Within N12, a (10-11) slab of rhombohedral lanthanum aluminum selenide (La2Al2Se) (R-3m) (14.9 Å thick film) is found to have a work function Φ of 2.4 eV.